First-principles data

According to r2SCAN, static, by perturbation theory, Te2O5 (space group P21, no. 4) has a maximum static nonlinear optical coefficient d over all directions for parallel polarisations of 26.83 pm/V and a static Kurtz–Perry coefficient dKP of 15.25 pm/V. At the r²SCAN level, La2B8O15 (space group P2/c, no. 13) shows a bulk modulus of 189 GPa. At the r2SCANh level, BaGa2O3S (space group Imm2) shows a clamped-ion dielectric permittivity ε(∞) of 3.63, a lowest Γ-point optical vibrational wavenumber of 68 1/cm and a maximum phonon frequency ω_max at Γ (with NAC) of 827 1/cm. At the phonons at Γ and the response to a field (r2SCAN) level, CsLa2CuSe4 (space group Cmcm) shows a total (electronic + ionic) dielectric constant passed to AMSET of 13.5 and an effective polar optical phonon energy of 22 meV. At the r²SCAN level, the (100) surface plane of Al2TeS2 (space group I41md, no. 109) shows a surface energy per unit area of 0.6 J m-2. At the r2SCAN+U level, V2FeO6 (space group P-1, no. 2) shows a maximum atomic magnetic moment μ_max of 3.44 Bohr magnetons, a magnetization of 0.00 T and an energy change from FM to the most stable non-FM ordering of -4 meV per magnetic atom. At the r²SCAN level, PdHf4C3 (space group R-3m, no. 166) shows a magnetic moment of 0.0 μB per atom. At the Boltzmann equation in PET-OMat, on a structure that the potential relaxed and DFT didn't level, NiSnCl6 (space group P-31c) (temperature: 300) (remark: without scattering by spins) shows an isotropic average of the lattice thermal conductivity κl at room temperature from MLP-based BTE calculations of 3.99 W/mK, a κL along the highest-κL direction (BTE, MLIP, 300 K) of 5.94 W/mK and an average isotopically pure lattice thermal conductivity at room temperature (BTE, machine-learning potential) of 4.04 W/mK. At the r2SCAN+rVV10 level, CdInAsS (space group P3m1) shows an atomic volume of 27 A^3/atom. According to HSE, Co3RbO6 (space group C2/m, no. 12) has a maximum atomic magnetic moment μ_max of 1.01 Bohr magnetons, a magnetization of 0.00 T and an energy change from FM to the most stable non-FM ordering of -22 meV per magnetic atom. At the r²SCAN level, MnFe2Sn3 (space group Cmmm) shows a ρ_calc of 7.70 g/cm3, a formation energy ΔEcp relative to the most competing phases of 43 meV atom⁻¹, a cohesive energy per atom of 3.68 eV per atom and a density of states at the Fermi level of 0.61 per eV per atom. According to r²SCAN, the (010) surface plane of Li2Cs2GeO4 (space group P-1, no. 2) has a surface energy per unit area of 0.4 J m-2. At the r2SCAN+U level, Li5Ti2V3O10 (space group P-1) shows a r2SCAN+U BTE phonon MFP at 50% thermal conductivity accumulation at room temperature of 28.4 nm and a proportion of heat-carrying phonon scattering due to four-phonon processes at room temperature in r2SCAN+U of 8.09 %. According to BSE on r2SCAN, ScSbS3 (space group Pnma, no. 62) (element: S) has a Bethe-Salpeter exciton binding energy Eb of the first S 1s absorption peak of -0.3 eV and a sulfur K-edge XANES linear dichroic signal of 0.36 Mb. According to r2SCAN0, MoHfO4 (space group P2/c, no. 13) has a calculated band gap of 3.0 eV. According to HSE, Gd2MoO6 (space group C2/c) (remark: without scattering by spins) has a lattice contribution to the a-axis thermal conductivity at room temperature (HSE06 + BTE) of 2.08 W/mK, a HSE06-BTE κl ∥ b at room temperature of 1.99 W/mK, a BTE-predicted c-direction phonon thermal conductivity κph at room temperature in HSE06 of 2.68 W/mK, an orientation-averaged phonon thermal conductivity at room temperature excluding phonon-isotope scattering (BTE with the HSE06 hybrid functional) of 2.26 W/mK and a largest eigenvalue of the κl tensor at room temperature (HSE06 + BTE) of 2.71 W/mK. At the Boltzmann equation in PET-MAD, on a structure that the potential relaxed and DFT didn't level, SnTe (space group R3m, no. 160) (temperature: 300) shows a κL along the highest-κL direction (BTE, MLIP, 300 K) of 2.09 W/mK, a smallest principal value of the MLIP-based BTE lattice thermal conductivity tensor at room temperature of 1.94 W/mK, a ratio of maximum to minimum directional lattice thermal conductivity at room temperature from the Boltzmann transport equation with a machine learning interatomic potential of 1.07, an average isotopically pure lattice thermal conductivity at room temperature (BTE, machine-learning potential) of 2.06 W/mK, a coherence (tunnelling) conductivity normalised to total κL at room temperature (BTE, MLIP force constants) of 7.00 % and a MLIP-BTE ratio of four-phonon to total scattering for heat-conducting modes at room temperature of 34.0 %. At the r²SCAN level, SbSiTe3 (space group R-3, no. 148) shows a r2SCAN high-frequency relative permittivity of 15.65. According to r²SCAN, AlRu2Sc (space group P4/mmm, no. 123) has an atomic volume of 15 A^3/atom. At the optB86b-vdW level, trigonal Bi2Mg3 shows an atomic volume of 28 A^3/atom. At the r²SCAN level, CrSbO4 (space group I41md) shows a phonon mean free path at 50% cumulative lattice thermal conductivity at room temperature (BTE, r2SCAN) of 130.7 nm and a four-phonon contribution to the total scattering rate of heat-carrying phonons at room temperature (BTE, r2SCAN) of 2.3 %. According to r²SCAN, the (211) surface plane of L12 Ir3Sc (space group Pm-3m, no. 221) has a surface energy per unit area of 2.5 J m-2. At the r²SCAN level, Hf6RuBi2 (space group P-62m) shows an atomic volume of 22 A^3/atom. At the rev-vdW-DF2 level, In2MgN2 (space group R-3m, no. 166) shows a ΔEf of -0.3 eV per atom.